r²SCAN predicts that an In atom (bonded to 6 O; 3.68 Å from the defect) at interstitial H (charge -1; as H on metal; nearest metals In at 1.8 Å, In at 2.0 Å, Ga at 2.4 Å, In at 2.9 Å and In at 3.5 Å) in non-crystalline In-Ga oxide of metal composition In:Ga = 3:1 (remark: such values missed their lab check, which had only other elements; a learned potential made the glass; usually not the lowest form at this charge; includes a lasting rearrangement of the glass) has a C_Q(¹¹⁵In) of 113 MHz and an EFG tensor asymmetry of 0.69. r2SCAN+rVV10//rev-vdW-DF2 gives CH3C(CH2)CH3 adsorbate on Al-terminated γ-TiAl (110) (remark: the same calculation in rev-vdW-DF2 missed its lab check on binding energies; the slab's lower magnetic state isn't used) a harmonic free energy of adsorption at 10 Pa and 200 °C of 0.60 eV, a harmonic free energy of adsorption at 10 Pa and 300 °C of 0.83 eV and a harmonic free energy of adsorption at 10 Pa and 400 °C of 1.06 eV. r²SCAN gives a missing Zr atom (V_Zr) in ordered Hf0.5Zr0.5O2 (space group No. 7) (μ_tot(q = -1) = 1 μB, μ_tot(q = -2) = 0 μB) (remark: such energies were too low in their lab check) a vertical emission energy for radiative electron capture at charge state -1 of 1.95 eV. HSE06-D3//r2SCAN+rVV10 predicts that HCl adsorbed on hydroxylated α-Al2O3(0001), with 15.3 bridging OH per nm² (coverage 0.73 per nm², reacted: split into Cl (unbound) and H (on O), 1 Cl-H bond opened) (remark: not checked against measurements; other products may be lower) has a reactive adsorption energy from the gas (negative if exothermic) of -1.07 eV. TASK gives interstitial H near the interface of HfO2/SiO2 on Si(110) (2.3 Å into the amorphous HfO2 from interface 3, the second interface of SiO2 with HfO2, bonded to 1 O at charge +1, bonded to 3 Hf at charge -1) (remark: one site in one model; its depth differs with its charge; the same calculation in HSE06 missed its lab check) a disproportionation energy U_eff for 2 D^q → D^(q+1) + D^(q−1), q = 0 of -3.45 eV. HSE06 on r2SCAN geometries predicts that an O atom (bonded to 2 In, 1 Ga and 1 Zn; 3.67 Å from the defect) at interstitial H (charge +1; as a hydroxyl; nearest metals Zn at 2.3 Å, In at 2.5 Å, Zn at 2.6 Å, Ga at 2.6 Å and Zn at 2.8 Å) in amorphous InGaZnO4 (remark: such values missed their lab check; a learned potential made the glass) has a nuclear quadrupole coupling constant C_Q of ¹⁷O of 3.46 MHz. scalar-relativistic Hartree-Fock predicts that an isolated pair of neutral Zr atoms (lowest electronic state found, relative to the separate atoms) (remark: not checked against measurements) has a two-body interaction energy at 1.4 Å separation of 35.20 eV, a two-body interaction energy at 1.5 Å separation of 22.47 eV, a two-body interaction energy at 1.6 Å separation of 14.20 eV, a two-body interaction energy at 1.8 Å separation of 5.518 eV, a two-body interaction energy at 2 Å separation of 2.193 eV and a two-body interaction energy at 2.2 Å separation of 1.193 eV. HSE gives a B-for-P substitution (B_P) in ordered InAs0.25P0.75 (space group No. 215) (ordered phase of the alloy) a minimum B–In interatomic distance in charge state 0 of 2.34 Å, a displacement of B from the lattice site in charge state 0 of 0.01 Å, a minimum B–In interatomic distance in charge state -1 of 2.29 Å, a displacement of B from the lattice site in charge state -1 of 0.02 Å, a minimum B–In interatomic distance in charge state -2 of 2.25 Å and a displacement of B from the lattice site in charge state -2 of 0.01 Å. r²SCAN predicts that an O atom (bonded to 1 In and 3 Zn; 3.14 Å from the defect) at interstitial H (charge +1; as a hydroxyl; nearest metals Zn at 2.4 Å, Ga at 2.5 Å, Zn at 2.7 Å, Zn at 2.7 Å and Zn at 2.7 Å) in a-InGaZnO (In:Ga:Zn = 1:1:4) (remark: such values missed their lab check; a learned potential made the glass; includes a lasting rearrangement of the glass) has a nuclear quadrupole coupling constant C_Q of ¹⁷O of 2.00 MHz and an EFG tensor asymmetry of 0.67. rev-vdW-DF2//r2SCAN+rVV10 gives the reaction Al* + 3 F* + 2 NH3(g) → Al vacancy + AlF3(NH3)2(g) at a top Al atom (originally bonded to 4 F and 2 O) on amorphous-state AlOF (restructured surface, 1.39 nm² supercell) (remark: not checked against measurements; one site of one small amorphous model) an overall reaction energy per removed atom of 2.12 eV. rev-vdW-DF2 predicts that the reaction CH3N* → CH2N* + H* on Si-terminated tetragonal MoSi2(112) (remark: this method missed its lab check; the surface itself rearranges; the barrier may be too low, as DFT didn't follow the whole path) has an energy barrier for the surface reaction from the adsorbed initial state of 1.43 eV. ωB97M-V/SMD//B3LYP-D4 with no outer waters and a literature proton hydration energy predicts that the ionization of [Ru(HO2)(OH)3(H2O)2] in water to its conjugate base [Ru(HO2)(OH)4(H2O)]⁻ and H⁺ (ligand, in any protonation state: peroxide) (remark: this method missed its lab check; the method's mean absolute error on like measurements is 4.1 log units) has a pKa value at 25 °C of 5.5 and a standard reaction Gibbs energy at 25 °C of 31.2 kJ/mol. r2SCAN + T-matrix and Boltzmann transport gives a Zr-for-Hf substitution (Zr_Hf) in baddeleyite-type hafnia (neutral, 1e20 defects/cm³, axes a < b < c) (remark: this method missed its lab check; the host's anharmonic force constants fit less well than usual) an a-axis phonon thermal conductivity at room temperature of 12.8 W/mK, a lattice thermal conductivity along the b axis at room temperature of 14.1 W/mK and a lattice contribution to the thermal conductivity normal to both the a and b axes at room temperature of 10.8 W/mK. PBE0-D3(BJ)/SMD//B3LYP-D4 with 12 explicit outer waters gives the aqueous half-reaction [SnF3(OH)3]²⁻ + 2 H⁺ + 2 e⁻ ⇌ [SnF3(OH)]²⁻ + 2 H2O (remark: the method's mean absolute error on like measurements is 0.19 V) an E⁰ vs. standard hydrogen electrode of 0.14 V. r2SCAN+rVV10//rev-vdW-DF2 gives an adlayer of atomic C on Al/Ni-terminated NiAl(110) (0.94 nm² cell) (remark: not checked against measurements; the surface itself rearranges; lies above a mixture of thinner and denser layers in rev-vdW-DF2) an average formation energy per adsorbed species at 5.3 per square nanometre, relative to CH4 and H2 in the gas phase of 2.73 eV. r2SCAN+rVV10 gives an O atom (in C4H12HfO4; bonded to C and Hf; O-C 1.40 Å, O-Hf 1.92 Å; one of 2 alike) of reacted Hf(OMe)4 (inserted into a surface Ge-Si bond) on Si0.5Ge0.5(100)-(2×1), with one H on each dimer atom (coverage 0.82 per nm²) (remark: one random arrangement of the alloy; other products may be lower) a vertical offset Δz from the highest non-H atom of the pre-adsorption surface of 3.7 Å.